Simulation summary

| formula | space group | case | theory | remark | result |
|---|---|---|---|---|---|
| zircon (ZrSiO<sub>4</sub>) | - | P–P complex (P<sub>Si</sub>–P<sub>Si</sub>) | HSE06 | shallow levels aren't counted | most positive stable net charge 2 e |
| MnCr<sub>3</sub>Zr<sub>2</sub>(20-1) slab | #12 | terminated by Cr<sub>2</sub>Mn over Zr | r2SCAN | - | electron work function 4.4 eV |
| Sn<sub>3</sub>PdIr<sub>2</sub>Y<sub>3</sub>(0001) slab | #189 | terminated by Y<sub>3</sub>Pd over Ir<sub>2</sub>Sn<sub>3</sub> | r2SCAN | - | electron work function 2.9 eV |
| ZrHf<sub>3</sub>O<sub>8</sub> | #1 | O-site N, Wyckoff position 1a at (0.81, 0.75, 0.74), chemical potentials most favourable to the defect | r2SCAN with HSE06 band edges | - | formation energy at the VBM for charge state +3 -1.90 eV; formation energy at the VBM for charge state +2 -0.89 eV; formation energy at the VBM for charge state 0 2.27 eV; formation energy at the VBM for charge state -1 3.90 eV |